Formula & Space group & Functional & Remark & Result \\
\hline
ScRuGe & P-62m, No. 189 & r²SCAN & - & E_f -0.8 eV per atom \\
NbNi5Ga4 & P63/mmc, No. 194 & r²SCAN & - & bulk modulus K 183 GPa \\
LaMgSiAs & P-3m1 & GGA-PBEsol & - & phonon contribution to the resistivity at T = 300 K along the best-conducting axis 23.65 μΩ cm; resistivity anisotropy ρ_max/ρ_min 9.38; resistivity due to phonon scattering at 77 K, calculated with Ziman's formula 3.93 μΩ cm; temperature coefficient of the phonon-limited resistivity at 300 K 0.39 % per K; Drude relaxation time at 300 K 12.4 fs; PBEsol plasma energy 3.42 eV \\
SrCdHfSnO6 & R3, No. 146 & r²SCAN & - & conduction-band effective mass 0.36 m_e \\
Pd2IrTe6 & P-31m, No. 162 & r²SCAN+rVV10 & - & bandwidth of hyperbolic dispersion 0.00 eV; chroma C* 3; CIELAB lightness 81; a* 2; b* (yellowness/blueness) -2; smallest principal value of ħω_p 3.91 eV \\
Zn2(NH2)F3 & Cm, No. 8 & r²SCAN+rVV10 & - & mass per unit volume 3.90 g/cm3; cohesive energy (E_coh) 3.55 eV per atom \\
BaNb2O6 & R3m & r²SCAN & without LO-TO splitting & ω_max(Γ) 901 1/cm \\
PN2H & Cc, No. 9 & a fit to the RPA's screening (on r²SCAN's bands) & - & inverse screening length 1.41 Å⁻¹ \\